DFT results

We ran GFN1-xTB (tight binding) on GeSi$_2$Sn (P-4m2) ((3,3) superlattice) and found that its volume is 25.1 Å³/atom.
We ran vdW-DF3-opt2 on CdHgSe2 (P-4m2) (1 + 1 superlattice) and found that its volume is 29.5 Å³/atom.
We ran PET-OMat-S+D3(BJ) (machine-learned potential) on Cu$_3$K$_2$P$_2$Rb (R-3m) and found that its volume is 22.6 Å³/atom.
We ran HSE06 hybrid DFT on CsHTe (P2$_1$/m) and found that its volume is 41.3 Å³/atom.